Calculated properties

r2SCAN+rVV10 run on Cl6InRh (C2, no. 5) finished: mean electron effective mass = 2.90 m_e
r2SCAN+U run on NiRuSbO6 (P-31c) finished: mean electron effective mass = 3.00 m_e
r2SCAN meta-GGA run on Na3Li(CO3)2 (C2/m) finished: mean electron effective mass = 0.68 m_e
r2SCAN+rVV10 run on AuCaLaTe3 (P2_1/m, no. 11) finished: mean electron effective mass = 0.38 m_e